At the r2SCAN level, the (Be_C–H_i) defect complex in cubic diamond (C) (charge -1, Cs symmetry, local vibrational mode: the highest of 3) shows a fractional contribution of the defect's hydrogen atom to the kinetic energy of the mode of 0.93, a fractional contribution of the defect's beryllium atom to the kinetic energy of the mode of 0.04 and an angle between ⟨111⟩ and the displacement of the defect H atom of 21 °.
According to r2SCAN, an O atom (bonded to 2 In and 1 Ga at 1.82 to 2.31 Å) in amorphous InGaZnO4 of low density (4.75 g/cm³) (defect-free, quenched sample 1) (remark: such values missed their lab check; a learned potential made the glass) has a ¹⁷O quadrupolar coupling constant C_Q of 4.77 MHz and an asymmetry parameter η of the electric field gradient tensor of 0.15.
According to r²SCAN ΔSCF on HSE06 geometries, the mean line of the regular O atoms inside the amorphous Al2O3 in a stack of (0001) Al0.25Ga0.75N capped with Al2O3 (remark: one small model of the interface; the glass has partly ordered) has an O 1s BE referenced to the Al0.25Ga0.75N VBM (calibrated to a single experimental peak) of 529.58 eV.
According to ωB97M-V/C-PCM//B3LYP-D4, the cleavage of the Ge–O bond in GeH3-OH by aqueous HCl (associative mechanism, 3 additional explicit waters, preformed etchant complex at 1 mol/L) (remark: this method missed its lab check) has a ΔG‡ at 25 °C (maximum rise in G from the reactants or any prior minimum) of 22.7 kJ mol⁻¹ and a log10 of the Eyring rate constant per bond (s⁻¹) at 25 °C and 1 M preassociated etchant of 8.8.
According to r²SCAN with HSE06 band edges, Si_i in hawleyite (CdS) (remark: a lower state may be missing; the guest may have taken a host atom's site) has a (0/+2) charge transition level above the VBM of 1.81 eV and a (0/+2) charge transition level below the CBM of 0.29 eV.
According to HISS, interstitial H in amorphous Ga-Zn oxide (Ga:Zn = 1:2) (156-atom sample no. 6) (remark: a learned potential made the glass; the activation energy is too high, to judge by measurements; a lower path may be missing) has a long-range migration enthalpy E_m from the ground-state site, q = +1 of 1.41 eV.
At the RPBE ΔSCF on r²SCAN+rVV10 geometries level, a C atom (in C5H5; bonded to H and 2 C; one of 3 alike) of the adsorbed product of the step RuCp2 → Ru(C5H5)* + C5H5* on bare TiN(100) (coverage 0.86 per nm²) (remark: not checked against measurements; the product may have lower forms) shows a ΔBE(C 1s) vs. C bonded to H, 2 C and Ru in RuCp2(g) after adding Φ of the adsorbate-free surface of -2.96 eV.
At the TASK on r²SCAN geometries level, boron-doped silicon (Fd-3m) with a substitutional dopant concentration of 3.9×10²⁰ cm⁻³ (0.781 at.%) (periodically repeated neutral dopants, lattice constants fixed at the undoped r2SCAN values, no SOC) (remark: not checked against measurements) shows a cell volume times rms matrix element of the dopant potential between valence states separated by 0.50 Å⁻¹ and lying 0.23 eV from the band edge of 18 eV Å³.
According to LAK on r²SCAN geometries, an O atom (bonded to 4 In; 2.85 Å from the defect) at an O vacancy holding two H (charge 0; as two H on metals; the missing O was bonded to 3 In and 1 Ga; nearest metals Ga at 1.8 Å, In at 2.3 Å, In at 2.7 Å, In at 2.7 Å and In at 3.4 Å) in amorphous In-Ga-Zn oxide (In:Ga:Zn = 3:1:1) (remark: such values missed their lab check; a learned potential made the glass; the sign means little, as η is near 1) has a ¹⁷O quadrupolar coupling constant C_Q of -1.71 MHz.
According to r²SCAN+rVV10, MoO2Cl2 on wurtzite ZnO(0001) hydroxylated with 5.6 bridging OH per square nanometre (molecular adsorbate, areal density 0.92 nm⁻²) (remark: partly dissociated, with a bond stretched by over 18%; the slab has an unscreened polarization field; a bond of the surface opens) has a min. d(Cl–Zn), adsorbate Cl to surface Zn of 2.34 angstrom, a min. d(O–Zn), adsorbate O to surface Zn of 2.08 angstrom, a min. d(Mo–O), adsorbate Mo to surface O of 1.78 angstrom, a maximum adsorption-induced Mo–Cl bond length change of 0.443 angstrom and a maximum adsorption-induced Mo–O bond length change of 0.081 angstrom.
At the ωB97M-V/C-PCM//B3LYP-D4 level, the aqueous cleavage of the Si-C bond of Si(OH)3-C2H5 (a cluster model of a low-k film, as made or after a plasma) by F⁻ (explicit solvation by 3 further H2O, 1 mol dm⁻³ etchant, by an associative mechanism) (remark: this method missed its lab check) shows a Gibbs free energy of the reactant complex relative to the separated reactants at 25 °C of 9.2 kJ mol⁻¹, a G(TS1) − G(separated reactants) for Si–F formation at 25 °C of 54.3 kJ mol⁻¹, a ΔG(INT) vs. separated reactants (adduct, 25 °C) of 43.7 kJ mol⁻¹, a Gibbs energy at 25 °C of the second transition state, where the Si–C bond is cleaved and hydrogen is transferred, referenced to infinitely separated reactants of 166.8 kJ mol⁻¹ and a Gibbs free energy of the product complex relative to the separated reactants at 25 °C of -66.1 kJ mol⁻¹.
At the PBEsol level, a freestanding 1.19 nm (0001) film of Co (P63/mmc, no. 194) (6 ML, T = 300 K, I ∥ [11-20]) (remark: not checked against measurements; a lower magnetic state may have been missed) shows a ballistic Landauer conductance per unit width at μ − E_F = -0.2 eV of 16.1 G₀/nm, a ballistic Landauer conductance per unit width at μ − E_F = -0.1 eV of 17.0 G₀/nm, a ballistic Landauer conductance per unit width at μ − E_F = +0.1 eV of 19.6 G₀/nm and a ballistic Landauer conductance per unit width at μ − E_F = +0.2 eV of 20.5 G₀/nm.
At the r²SCAN+rVV10 level, an O atom (in C4H8O; bonded to C, and to Si of the surface; accepting an H bond from O) of reacted butanal (inserted into a surface Si-O bond) on amorphous SiO2 with 4.1 OH per nm² (coverage 0.69 per nm²) (remark: one small patch, and a learned potential made the glass; the surface is metastable, as it has a lower form; other products may be lower) shows a bond length d(O-C) of 1.43 angstrom, a d(O–Si_surf) of 1.63 angstrom, a H···A contact length of the accepted hydrogen bond (D = O) of 1.90 angstrom and a perpendicular height above the outermost heavy atom of the adsorbate-free substrate of -0.9 angstrom.
At the PBEsol on HSE06 geometries level, the (Al_Si–Ni_i) defect complex in diamond cubic Si (charge 0, spin 1/2, about Cs symmetry, nucleus: Si with 4 Si at 2.36 Å, 5.88 Å from the atom with the most spin, mean of 2 alike) shows a spin-up minus spin-down electron count in the atom's Voronoi cell of 0.018 electrons.
At the HSE06 level, YPdSi (Pmmn, no. 59) (r²SCAN geometry, a < c < b setting) shows an areal ballistic conductance for transport normal to the (111) plane of 0.337 ×10¹⁵ S/m².
According to ωB97X-D3(BJ), the reactant complex of the gas-phase oxidative addition Ir(hfac)(CO) + NH3 → IrH(hfac)(NH2)(CO) (singlet; hfac: hexafluoroacetylacetonate) has a S − ΣS(free reactants) at 298 K, 1 bar of -152.8 J/(mol K) and a Hirshfeld group charge Q of the atoms originating from the first reactant of -0.33 e.
At the PBEsol on r²SCAN+rVV10 geometries level, a free-standing (011) film of 8 cation layers cut from polar orthorhombic (Pca21) ZrO2 (polar axis c, at -3% biaxial strain, bare, faces named by its polarization as cut) (remark: not checked against measurements) shows a bulk energy change from the unstrained monoclinic (P21/c) phase to the parent crystal at the slab's strain of 108.6 meV per cation.
At the optB88-vdW//rev-vdW-DF2 level, the step in which adsorbed AlH(CH3)2Cl and adsorbed RuCl(CO)3 react to give adsorbed Ru(CH3)Cl(CO)3 and adsorbed AlH(CH3)Cl on Al-terminated RuAl(100) (remark: the same calculation in rev-vdW-DF2 missed its lab check) shows an activation barrier with respect to the separately adsorbed reactants of 1.70 eV.
According to PBEsol ΔSCF on r²SCAN+rVV10 geometries, a Cl atom (bonded to Hf, and to Ge of the surface) of intact adsorbed HfCl4 on unpassivated germanium (100) in the p(2×2) tilted-dimer structure (at a coverage of 0.78/nm²) (remark: its lab check passed, but had no case like this) has a Cl 2p3/2 core-electron binding energy (CEBE) from the adsorbate-free substrate's vacuum level on a scale anchored to one measured line of 204.02 eV.
According to LAK on r²SCAN geometries, a Zn atom (bonded to 4 O at 1.96 to 2.07 Å) in amorphous oxide of In and Zn in the atomic ratio 2:1 (no defects, quench #1) (remark: such values missed their lab check; a learned potential made the glass) has a C_Q(⁶⁷Zn) of 20.2 MHz.
At the r2SCAN level, N on O's site in hexagonal La2O3 (P-3m1) (charge -1, on the O site with 4 La at 2.37 to 2.45 Å, atom: O with 6 La at 2.65 to 2.81 Å and 1 N at 3.24 Å, 3.2 Å from the defect) shows a ground-state Bader charge of O of -1.44 e and a defect-induced change in the Bader charge on oxygen of 0.00 e.
At the RPBE level, NiSi (Pnma, no. 62) (MnP-type, b < a < c, uniaxial compression along [001], all other stress components relaxed) (remark: the structure may change to another form before the highest stress; not well converged with the k-mesh, so an early peak may not be real) shows a true compressive stress at 15.5% compression of 10.0 GPa, a true compressive stress at 16% compression of 10.1 GPa, a true compressive stress at 18% compression of 12.0 GPa, a true compressive stress at 20% compression of 15.5 GPa, a true compressive stress at 21% compression of 16.8 GPa and a true compressive stress at 21.5% compression of 16.7 GPa.
According to r2SCAN, an O atom (neighbours In at 2.07 Å (which has 5 O), In at 2.12 Å (5 O), In at 2.16 Å (5 O); 2.6 Å from the defect) at an O vacancy (charge +2; the missing O was bonded to 3 In and 1 Zn; nearest metals Zn at 2.3 Å, In at 2.3 Å, In at 2.4 Å, In at 2.7 Å and Zn at 3.1 Å) in amorphous mixed oxide of indium, gallium and zinc in the atomic proportions 10:1:1 (remark: such values missed their lab check; a learned potential made the glass) has a ¹⁷O quadrupolar coupling constant C_Q of 4.71 MHz and an asymmetry parameter η of the electric field gradient tensor of 0.27.
At the r²SCAN ΔSCF on r²SCAN+rVV10 geometries level, a Ti atom (bonded to 4 N, and to O of the surface) of intact adsorbed Ti(NMe2)4 on (2×2) phase of fcc-site O on Ir(111) at 1/4 ML coverage (at a coverage of 0.98/nm²) (remark: not checked against measurements; partly dissociated, with a bond stretched by over 18%; less sure for a transition metal in a compound) shows a core-level Ti 2p3/2 binding-energy shift (relative to Ti bonded to 4 N in gaseous Ti(NMe2)4, after adding the adsorbate-free surface's work function) of 0.43 eV, an initial-state part of the Ti 2p3/2 shift (relative to Ti bonded to 4 N in gaseous Ti(NMe2)4, after adding the adsorbate-free surface's work function) of 2.95 eV and a final-state (screening) part of the Ti 2p3/2 shift (relative to Ti bonded to 4 N in gaseous Ti(NMe2)4, after adding the adsorbate-free surface's work function) of -2.52 eV.
According to ωB97X-D3(BJ), the gas-phase reaction Hf(CH3O)3Cp + Si(NH2)4 → Hf(CH3O)2(NH2)Cp + Si(NH2)3(OCH3) (second reactant: a molecular model of an amino group; surface modeled: silicon nitride) has a ΔS_rxn at 298 K and 1 bar of 18.8 J/(mol K) and a ΔZPE_rxn of -3.0 kJ mol⁻¹.
At the r2SCAN level, orthorhombic antipolar HfO2 (space group No. 61, Pbca) containing cerium on 3.12% of its cation sites (zero stress, one Hf31CeO64 special quasirandom structure (SQS)) shows a smallest of the three pseudocubic lattice parameters of 5.022 angstrom, an intermediate axis length of the pseudocubic unit cell of 5.076 angstrom and a long-axis lattice parameter of the pseudocubic cell of 5.239 angstrom.
At the ωB97M-V/SMD//B3LYP-D4 level, the aqueous oxidation of the Si-H bond of Si(SiH3)3-H (a cluster model of silicon) by H2O2 with HCl (3 further explicit waters, etchant at 1 mol/L, its parts already together, one-step oxidation) (remark: this method missed its lab check; probably too high, as this functional overestimates saddles with a long O-O bond) shows a Gibbs energy of the transition state relative to the separated reactants (Si-O forms, H-O forms, Si-H breaks, O-O breaks and H transfer, 25 °C) of 139.1 kJ/mol.
At the LAK on r²SCAN geometries level, an O atom (bonded to 1 In and 2 Ga; 3.28 Å from the defect) at interstitial H (charge -1; as a hydroxyl; nearest metals Ga at 2.5 Å, In at 2.5 Å, Ga at 2.6 Å, Ga at 3.0 Å and Ga at 3.0 Å) in amorphous mixed oxide of indium, gallium and zinc in the atomic proportions 2:3:1 (remark: such values missed their lab check; a learned potential made the glass; it may ionize in a larger cell; metals trap two of the electrons, and in HSE06 such forms are almost never as stable as charge +1) shows a ¹⁷O quadrupolar coupling constant C_Q of 4.80 MHz.
At the LDA on r²SCAN+rVV10 geometries level, a shorted capacitor of wurtzite AlN (0001) between NiO2-ended LaNiO3(001) electrodes (8 cation planes thick, cubic perovskite LaNiO3 strained to fit the film, single domain) (remark: the same calculation in HSE06 missed its lab check; an electrode reconstructed; an interface reacted; sensitive to spin) shows an electron Schottky barrier height with polarization pointing away from the interface of 2.95 eV, an electron barrier height for polarization directed toward the interface of 3.11 eV, a hole SBH at the interface on the tail side of the polarization vector of 1.38 eV and a hole SBH at the interface on the head side of the polarization vector of 1.21 eV.
According to LC-ωPBE-D3(BJ)/SMD//B3LYP-D4, the aqueous reaction H2O2 + GeF3(SiH3) → H2O + GeF3(OSiH3) (undissociated molecules at 1 mol/L in pure water, no explicit solvent) (remark: checked against only a few measurements) has a ΔG of reaction (25 °C) of -399.8 kJ mol⁻¹.
At the optB88-vdW//rev-vdW-DF2 level, the loss of one Br atom from adsorbed MoO2Br2 to the Mo(110) surface, leaving MoO2Br* and Br*, at an oxygen precoverage of 10.7 atoms per nm² (A = 1.12 nm²) (remark: the same calculation in rev-vdW-DF2 missed its lab check on clean surfaces' barriers; the layer rearranges into a higher form than its reference, and a lower one may exist; the layer has a lower arrangement that the search missed; the barrier may be too high, as the path starts above the reactants' lowest state) shows a reverse barrier referenced to the products adsorbed separately of 1.23 eV.
At the DD-r²SCAN level, As on N's site next to a vacancy of Ga in wurtzite GaN (P63mc) (net spin 1 μB at charge 0 and 0 μB at charge -1) (remark: the same atoms are lower as another defect; it has rearranged away from the named sites; the carrier changes its orbital on the way; one vibration describes it poorly; one charge is never the lowest (negative U); such barriers missed their lab check, and real ones can be far lower) shows a Marcus barrier for electron capture in charge state 0 of 0.08 eV.